Calculated properties

r²SCAN+rVV10 run on bare Mo(110) surface, band of the rock of CH2 bonded to two Mo and N (mixed with the twist of CH2 bonded to two Mo and N; one mode per cell) at the reacting site after the step NMe2* → MeN=CH2* + H* (earlier: NMe2 is adsorbed alone), A_cell = 1.1 nm² (remark: the product may have lower forms) finished: contribution of the assigned motion to the band = 71 %
HISS run on cubic gallium(III) phosphide, point defect P_Ga, μ_tot(q = 0) = 0 μB, μ_tot(q = -1) = 1 μB (remark: such values missed their lab check) finished: E_rel (q = 0, from the q = -1 geometry) = 0.35 eV, SHR in charge state 0, from the geometry of charge state -1 = 13, 1D effective phonon energy ħΩ, charge 0, 0/-1 CCD = 27 meV, E_rel (q = -1, from the q = 0 geometry) = 0.30 eV, SHR in charge state -1, from the geometry of charge state 0 = 11, 1D effective phonon energy ħΩ, charge -1, 0/-1 CCD = 26 meV
one-shot HSE06 on r²SCAN+rVV10 orbitals and geometries run on unsupported ultrathin film of rutile-phase TiO2 (P42/mnm) consisting of 6 cation planes parallel to (110), 2×1, no adsorbates, 1 Ta_Ti + 1 N_O / 38 Å², dopants in cation layer 2 counted from the surface (remark: not checked against measurements; the k-mesh can miss a band edge) finished: vacuum level on the side nearer the dopants minus the valence band edge energy = 8.14 eV, ionization potential on the side away from the dopants = 8.03 eV
LAK on r²SCAN geometries run on F-43m ZnTe containing 5.6×10²⁰ cm⁻³ of I_Te defects (3.12% of Te sites), regular array of uncharged dopant atoms, r2SCAN+rVV10-optimized cell of the undoped host, spin-orbit effects omitted (remark: the same calculation in HSE06 missed its lab check) finished: BM shift (undoped host, RBA, same electron density n) = 0.530 eV, electron effective mass from the plasma frequency (undoped host, rigid bands, same n) = 0.254 mₑ, unscreened ħω_p (undoped host, rigid bands, same electron concentration) = 1.74 eV